Compound; Symmetry; System; Theory; Remark; Result
h-boron nitride; -; substitutional Si impurity at the B site (Si_B), at the measured lattice, charge 0, spin 1/2, about C3v symmetry, nucleus: Si with 3 N at 1.69 Å, part of the defect and with the most spin; HSE06 hybrid DFT; -; "atomic spin population (Voronoi partitioning) 0.582 electrons; Ns↑ − Ns↓ in the atom's PAW sphere 0.089 electrons; PAW-sphere p spin population of the atom 0.177 electrons; Nd↑ − Nd↓ in the atom's PAW sphere 0.014 electrons"
SiC (carborundum); F-43m; P replacing C at a full screw dislocation, Burgers vector 1/2⟨110⟩, line along ⟨110⟩, core structure: glide set, reconstructed with a double period, one defect per 12.3 Å of line; HSE06 on r²SCAN geometries; the same calculation in r2SCAN missed its lab check in Si; dislocation binding energy of the defect with charge +1, positive if attractive 1.40 eV
gas-phase ligand exchange MnCp2 + AlCl3 → MnCpCl + AlCpCl2; -; -; r²SCAN-D4//ωB97X-D3(BJ); "not checked against measurements; a ground state's spin is unsure"; ΔH of reaction at 298 K -3.4 kJ mol⁻¹
saddle point for the gas-phase Ga(CH₃)₃ + F → Ga(CH₂)(CH₃)₂ + HF abstraction reaction; -; doublet path; ωB97X-D3(BJ); -; "magnitude of the imaginary wavenumber 778 cm-1; length of the additional Ga-F bond between the two reactants 2.10 Å; Mayer bond order of the additional Ga–F bond between the two reactants 0.38; Hirshfeld charge of the first reactant fragment 0.22 e; net spin population on the first reactant fragment 0.95"
gaseous InMe(OMe); -; name: methoxo(methyl)indium; G0W0@ωB97X-D3(BJ)//ωB97X-D3(BJ); not checked against measurements; "binding energy of occupied level 1 counted down from the HOMO, degenerate levels counted once 7.7 eV; binding energy of occupied level 2 counted down from the HOMO, degenerate levels counted once 9.5 eV; binding energy of occupied level 3 counted down from the HOMO, degenerate levels counted once 9.6 eV; binding energy of occupied level 4 counted down from the HOMO, degenerate levels counted once 10.1 eV; binding energy of occupied level 5 counted down from the HOMO, degenerate levels counted once 11.0 eV; binding energy of occupied level 6 counted down from the HOMO, degenerate levels counted once 11.8 eV"
InGaZnO₄ quenched into the amorphous state at 3 K ps⁻¹; -; "In atom (neighbours O at 2.05, 2.08, 2.09, 2.26 and 2.45 Å; nearest metal Zn at 2.92 Å; 6.3 Å from the defect) at an O vacancy holding one H (charge 0; as H on metal; the missing O was bonded to 2 In and 1 Ga; nearest metals Ga at 1.7 Å, In at 2.0 Å, In at 2.4 Å, Ga at 3.3 Å and Zn at 3.4 Å)"; LAK on r²SCAN geometries; "not checked against measurements; a learned potential made the glass; it may ionize in a larger cell; the isotropic part lacks core polarization; this form is never the stable one in HSE06"; "a_iso(¹¹⁵In) 243 MHz; principal hyperfine parameter Aii of ¹¹⁵In (smallest in magnitude) 238 MHz; middle eigenvalue of the In-115 hyperfine matrix (ordered by magnitude) 238 MHz; largest-magnitude eigenvalue of the In-115 hyperfine matrix 253 MHz"
rhombohedral LaAlO3; R-3c; Mg on Al's site next to interstitial H, in its lowest form at each charge; HSE06 hybrid DFT; "rough, as the host's stress is far from linear; the supercell may bias an open shell's anisotropy; not checked against measurements"; "lowest diagonal component of the elastic dipole tensor in its principal axes, for charge state +1 and a Fermi level at the valence band edge (positive if it swells the crystal) 6.8 eV; intermediate principal value of the elastic dipole tensor (positive = expansive) for charge state +1, Fermi level at the VBM 14.7 eV; largest elastic dipole eigenvalue at charge +1, Fermi energy at the valence-band maximum (positive if the lattice expands) 19.8 eV"
β-gallia; C2/m; complex formed by a substitutional Li impurity at the Ga site and a vacancy on the O sublattice (Li_Ga–V_O), charge +1, spin 1/2, on the Ga site with 4 O at a mean 1.84 Å and the O site with 3 Ga at a mean 1.91 Å, about C1 symmetry, nucleus: O with 1 Li at 1.87 Å and 2 Ga at 1.89 to 2.03 Å, with the most spin; r²SCAN on HSE06 geometries; in a test radical the isotropic part was over 25% off the all-electron value; "¹⁷O A_iso -97.9 MHz; anisotropic ¹⁷O hyperfine coupling constant b (A∥ = a + 2b) -114 MHz"
hydroxylated α-Al2O3(0001), with 15.3 bridging OH per nm²; -; "band of the bend of OH bonded to two Al (the 2nd highest in wavenumber of 3 such; one mode per cell) at the reacting site after the step O-H* + SiPh(OMe)3 → O-SiPh(OMe)2* + MeOH, 1.4 nm² cell"; rev-vdW-DF2; "not checked against measurements; the product may have lower forms"; per-cell infrared absorption intensity for light polarized normal to the surface 25 km/mol
structurally distorted (100)-oriented cubic TaN with a bare surface; -; "C atom (bonded to N and 2 C; one of 2 alike) of intact adsorbed benzotriazole, coverage 0.65 per nm²"; PBEsol ΔSCF on r²SCAN+rVV10 geometries; "not checked against measurements; the thin slab distorts; the surface is metastable, as it has a lower form; the slab is probably too thin, so it may be 0.4 eV off"; core-level C 1s binding-energy shift (relative to C bonded to N and 2 C in gaseous benzotriazole, a mean over 2 such atoms, after adding the adsorbate-free surface's work function) -2.27 eV
In-Zn-O in the amorphous phase (In:Zn at. ratio 1:2); -; "In atom (bonded to 5 O; 3.28 Å from the defect) at interstitial H (charge +1; as a hydroxyl; nearest metals Zn at 2.4 Å, Zn at 2.5 Å, Zn at 2.6 Å, In at 2.7 Å and Zn at 3.0 Å)"; r2SCAN meta-GGA; "such values missed their lab check, which had only other elements; a learned potential made the glass; the sign means little, as η is near 1"; "¹¹⁵In quadrupolar coupling constant C_Q -164 MHz; asymmetry parameter η of the electric field gradient tensor 0.91"
adsorbed AlH(CH₃)₂ on CoAl(110) (mixed Al/Co termination, PF₃ precoverage 3.3 nm⁻²); -; 0.91 nm² cell; rev-vdW-DF2; "a pose with a barely broken bond is lower; an adsorbed state may be short-lived; only a state on top of the layer, and a chemisorbed one may have been missed; it may split as it lands"; "max. Al-C bond length (adsorbate) 1.97 Å; Al-H bond length of the adsorbed species 1.60 Å"
a free-standing (001) film of 6 cation layers cut from monoclinic (P21/c) Hf0.5Zr0.5O2; -; Hf and Zr in alternate planes, 2×1 cell, bare, doped with 1 Be for Hf and 1 O vacancy per 53 Å² cell, dopants in the middle layers; r²SCAN+rVV10; not checked against measurements; "average bond-vector distortion on doping, cation layer 1 counted from the higher-vacuum-level face of the undoped film 0.23 Å; average bond-vector distortion on doping, cation layer 2 counted from the higher-vacuum-level face of the undoped film 0.31 Å; average bond-vector distortion on doping, cation layer 3 counted from the higher-vacuum-level face of the undoped film 0.60 Å; average bond-vector distortion on doping, cation layer 4 counted from the higher-vacuum-level face of the undoped film 0.24 Å; average bond-vector distortion on doping, cation layer 5 counted from the higher-vacuum-level face of the undoped film 0.08 Å; average bond-vector distortion on doping, cation layer 6 counted from the higher-vacuum-level face of the undoped film 0.05 Å"
bare monoclinic-phase HfO₂ (001) substrate; -; "surface Hf atom (bonded to 5 O and H, and to C of the adsorbate; 0.8 Å below the adsorbate-free surface's top heavy atom) beside intact adsorbed GaEt3, coverage 0.95 per nm²"; r²SCAN+rVV10; the surface is metastable, as it has a lower form; "shortest Hf–O bond length 1.98 Å; maximum Hf–O bond length 2.38 Å; d(Hf–H) 2.25 Å; distance from surface Hf to the bonded C atom of the adsorbate 2.53 Å"
amorphous In-Ga-Zn oxide (In:Ga:Zn = 3:2:1); -; "In atom (bonded to 5 O; 3.52 Å from the defect) at an O vacancy holding one H (charge +1; as H on metal; the missing O was bonded to 3 In; nearest metals In at 2.0 Å, In at 2.5 Å, In at 3.2 Å, In at 3.3 Å and Ga at 3.5 Å)"; r2SCAN meta-GGA; "not checked against measurements; a learned potential made the glass; without the cell's charged background, about 0.2 eV higher per unit of positive charge; with the core hole its sign may differ"; "initial-state In 1s core-level binding energy shift relative to the In average in the defect-free film 0.10 eV; defect-induced initial-state shift in the In 1s binding energy of the same atom 0.15 eV"
aqueous-phase [Cd(HSO₄)(H₂O)₅]+; -; "octahedral, singlet, ligand bound by 1 sulfuryl O, protonated at sulfuryl O; ligand, in any protonation state: sulfate"; ωB97M-V/SMD//B3LYP-D4 with no outer waters; -; "partial charge on Cd from IAO population analysis 1.60 e; intrinsic atomic orbital charge on the hydrogen sulfate ligand -0.94 e; ⟨q_IAO⟩ of the H₂O ligands 0.07 e; max q_IAO(H) 0.440 e"
α-AlF3(01-12) at its fivefold site; -; ligand transfer F* + NbCl5 → Cl* + NbFCl4, which hands Cl to a top Al atom (originally bonded to 5 F), 1.92 nm² cell; r²SCAN+rVV10; not checked against measurements; binding energy of the reactant on the surface before reaction (negative if bound) -1.75 eV
hydroxylated monoclinic ZrO2(-111), with 4.5 bridging OH per nm²; -; "Cl atom (bonded to Zr of the surface; accepting an H bond from O) of intact adsorbed Si(nPr)Cl3, coverage 0.75 per nm²"; PBEsol ΔSCF on r²SCAN+rVV10 geometries; "its lab check passed, but had no case like this; partly dissociated, with a bond stretched by over 18%; at best metastable, as a reacted form is lower; a bond of the surface opens"; EB(Cl 2p3/2) (adsorbate-free surface E_vac = 0, calibrated to one experimental line) 203.21 eV
silicon nitride wet-etch step in which H2O cleaves the Si-N bond of the model cluster SiF₃-N(SiH₃)₂ in aqueous solution; -; 2 further explicit waters, in pure water, associative path; ωB97M-V/C-PCM//B3LYP-D4; "this method missed its lab check; the change with temperature is unreliable; ωB97M-V's Si-N barriers are far below those from measured etch rates"; "log₁₀(k_TST/s⁻¹) per bond (pure H₂O, 80 °C) 4.5; log₁₀(k_TST/s⁻¹) per bond (pure H₂O, 160 °C) 4.2"
non-crystalline In–Ga–Zn oxide with [In]:[Ga]:[Zn] = 1:2:1; -; "Zn atom (neighbours O at 1.94, 1.95, 1.96 and 2.06 Å; nearest metal Ga at 2.98 Å), defect-free, quenched sample 7"; HSE06 ΔSCF on r²SCAN geometries; "not checked against measurements; a learned potential made the glass"; XPS chemical shift ΔEb of the Zn 2p level relative to its mean in the defect-free film -0.11 eV
the aqueous cleavage of the Si-N bond of Si(OH)3-NHSiH3 (a cluster model of silicon nitride) by water; -; 2 further explicit waters, in pure water, associative path; B3LYP-D4/C-PCM; "this method missed its lab check; ωB97M-V's Si-N barriers are far below those from measured etch rates"; Gibbs free energy increase at 25 °C between the two points that define the ωB97M-V barrier 97.7 kJ mol⁻¹
zircon-type hafnium orthosilicate; -; complex formed by a substitutional F impurity at the O site and a substitutional Ti impurity at the Hf site (F_O–Ti_Hf), in its lowest form at each charge; DD-r²SCAN; not checked against measurements; V_rel (q = 0) -0.9 Å3
wurtzite gallium(III) nitride; -; complex formed by a substitutional Li impurity at the Ga site and a substitutional Zn impurity at the Ga site (Li_Ga–Zn_Ga), in its lowest form at each charge; HSE06 hybrid DFT; not checked against measurements; "lowest diagonal component of the elastic dipole tensor in its principal axes, for charge state -1 and a Fermi level at the valence band edge (positive if it swells the crystal) 3.9 eV; intermediate principal value of the elastic dipole tensor (positive = expansive) for charge state -1, Fermi level at the VBM 7.0 eV; largest elastic dipole eigenvalue at charge -1, Fermi energy at the valence-band maximum (positive if the lattice expands) 7.8 eV"
gaseous TiCpCl2; -; name: dichloro(cyclopentadienyl)titanium; binary-encounter-Bethe (BEB) theory on Hartree-Fock orbitals with an ωB97M-V threshold; not checked against measurements; "Maxwellian EII rate coefficient at kT_e = 2 eV 5.2e-16 m³/s; Maxwellian EII rate coefficient at kT_e = 3 eV 4.1e-15 m³/s"